DFT results

crystal; space group; case; method; result; experiment
Ti2ZnN MAX phase; -; -; DFT-r2SCAN; "lattice constant a 3.009 Å; lattice parameter c 13.32 Å; mass density 5.569 g/cm³; average distance from each atom to its closest neighbor 2.255 Å; shortest Zn–neighbor distance in the first coordination shell 2.805 Å; maximum first-shell bond length around zinc 3.009 Å"; -
TaB2; R-3m; -; DFT-r2SCAN; "mass density 11.48 g/cm³; average distance from each atom to its closest neighbor 1.957 Å; lattice constant a 3.048 Å; lattice parameter c 21.85 Å; average distance from the Ta site to its 10 nearest neighbors 2.412 Å"; TaB2 (AlB2 type, P6/mmm): density = 12.6 g/cm³ (X-ray density)
NS2; No. 102; under an applied pressure of 4 GPa; r²SCANh; calculated minimum direct energy gap 2.002 eV; -
TeAs2; P-3m1; +1.5% uniaxial strain along [1-100], other dimensions held; r²SCAN+D3(BJ); "elastic strain energy 1.829 meV/atom; uniaxial stress (+ tensile, − compressive) 1.683 GPa"; -
Hf2TlN; No. 160; -; MACE-MPA-0 (machine-learned potential); formation enthalpy -0.92 eV/atom; -
Cs2Sr2STe2; No. 12; -; CAM-B3LYP; calculated band-gap energy 5.80 eV; -
Ba2PtCu; No. 11; -; PET-OMAD-S (machine-learned potential); Debye temperature (elastic) 155.0 K; -
KCrF6; No. 148; 120° spiral spin structure; HISS; calculated band-gap energy 4.08 eV; -